Calculated properties

Task: estimate the derived from a search for surface states (r2SCAN+rVV10) result for Ag2BeSiS4 (I-4, #82) (remark: may differ on a face or cut of like energy; a learned potential puts a cut that couldn't be used 0.10 J/m² lower).
Answer: share of the crystal's semilocal gap that the face keeps 93 %

Task: estimate the derived from a search for surface states (r2SCAN+rVV10) result for BaAgTeF (P4/nmm, #129).
Answer: share of the crystal's semilocal gap that the face keeps 85 %

Q: What does derived from a search for surface states (r2SCAN) give for defect chalcopyrite zinc gallium selenide (remark: may differ on a face or cut of like energy)?
A: The share of the crystal's semilocal gap that the face keeps is 66 %.

Task: estimate the derived from a search for surface states (r2SCAN) result for tetragonal strontium molybdate.
Answer: share of the crystal's semilocal gap that the face keeps 98 %

Task: estimate the derived from a search for surface states (r2SCAN) result for CaY2O4 (Fd-3m, #227).
Answer: share of the crystal's semilocal gap that the face keeps 79 %

Task: estimate the derived from a search for surface states (r2SCAN) result for tolovkite (IrSbS).
Answer: share of the crystal's semilocal gap that the face keeps 38 %

Q: What does derived from a search for surface states (r2SCAN+rVV10) give for Cd2PCl2 (P21/c, #14) (remark: may differ on a face or cut of like energy)?
A: The share of the crystal's semilocal gap that the face keeps is 86 %.

Task: estimate the derived from a search for surface states (r2SCAN) result for Ti2ON2 (P1) (remark: may differ on a face or cut of like energy; a learned potential puts a cut that couldn't be used 0.44 J/m² lower).
Answer: share of the crystal's semilocal gap that the face keeps 48 %

Task: estimate the derived from a search for surface states (r2SCAN) result for 8H-silicon carbide.
Answer: share of the crystal's semilocal gap that the face keeps 44 %

Task: estimate the derived from a search for surface states (r2SCAN+rVV10) result for AgMg2InTe4 (I-42m, #121) (remark: may differ on a face or cut of like energy).
Answer: share of the crystal's semilocal gap that the face keeps 95 %

Task: estimate the derived from a search for surface states (r2SCAN+rVV10) result for LaGeS3 (P21/c, #14) (remark: may differ on a face or cut of like energy).
Answer: share of the crystal's semilocal gap that the face keeps 100 %

Task: estimate the derived from a search for surface states (r2SCAN) result for MgCd2ZnSe4 (I-4, #82) (remark: may differ on a face or cut of like energy).
Answer: share of the crystal's semilocal gap that the face keeps 100 %

Q: What does derived from a search for surface states (r2SCAN) give for yttrium(III) selenide (Y2Se3) (Ia-3, #206)?
A: The share of the crystal's semilocal gap that the face keeps is 95 %.

Q: What does derived from a search for surface states (r2SCAN) give for Ba8Ti3Nb4O24 (P-3m1) (remark: the crystal distorts in a learned potential)?
A: The share of the crystal's semilocal gap that the face keeps is 99 %.

Task: estimate the derived from a search for surface states (r2SCAN) result for Zn3BeSe4 (I-42m) (remark: may differ on a face or cut of like energy).
Answer: share of the crystal's semilocal gap that the face keeps 100 %

Task: estimate the derived from a search for surface states (r2SCAN) result for double perovskite Ba2MgUO6 (remark: may differ on a face or cut of like energy).
Answer: share of the crystal's semilocal gap that the face keeps 65 %

Task: estimate the derived from a search for surface states (r2SCAN+rVV10) result for ordered In0.5Ga0.5Br2 (P2/c, #13) (remark: may differ on a face or cut of like energy).
Answer: share of the crystal's semilocal gap that the face keeps 100 %

Task: estimate the derived from a search for surface states (r2SCAN) result for m-hafnia.
Answer: share of the crystal's semilocal gap that the face keeps 91 %

Task: estimate the derived from a search for surface states (r2SCAN+rVV10) result for Ag2HgGeTeS3 (P1, #1) (remark: may differ on a face or cut of like energy; a learned potential puts a cut that couldn't be used 0.12 J/m² lower).
Answer: share of the crystal's semilocal gap that the face keeps 67 %

Q: What does derived from a search for surface states (r2SCAN) give for PtSnS (P213)?
A: The share of the crystal's semilocal gap that the face keeps is 76 %.

Task: estimate the derived from a search for surface states (r2SCAN) result for tetragonal PTO (remark: may differ on a face or cut of like energy).
Answer: share of the crystal's semilocal gap that the face keeps 100 %

Task: estimate the derived from a search for surface states (r2SCAN) result for ordered Sc0.5In0.5N (Pna21, #33) (remark: may differ on a face or cut of like energy).
Answer: share of the crystal's semilocal gap that the face keeps 67 %

Q: What does derived from a search for surface states (r2SCAN+rVV10) give for InSiS3 (P-31m, #162)?
A: The share of the crystal's semilocal gap that the face keeps is 100 %.

Task: estimate the derived from a search for surface states (r2SCAN) result for PbIn2S4 (C2/m, #12) (remark: a narrow gap among heavy atoms, without spin-orbit coupling).
Answer: share of the crystal's semilocal gap that the face keeps 100 %